Simulation summary

Crystal & Case & Method & Remark & log10 of the surface reaction rate constant relative to the adsorbed state, k in s⁻¹, T = 250 °C \\
\hline
amorphous SiO2 with 4.1 OH per nm² & reaction [C4H7O2]* + HfCp(NMe2)3 → NMe2* + [C4H7O2]Hf(C5H5)(NMe2)2 (HfCp(NMe2)3 = (cyclopentadienyl)tris(dimethylamido)hafnium) at a full inhibitor layer of butanoic acid (bound by nPrCOOH + OH* → C4H7O2* + H2O; 3.4 per nm²), less one molecule per cell,, 1.45 nm² cell, gas at 10 Pa & transition-state theory on optB88-vdW//r2SCAN+rVV10 & not checked against measurements; a higher saddle may lie on the way; an unconfirmed saddle; one patch of a glass that a learned potential made; the slab has a lower form; with estimated vibrations & -8.2 \\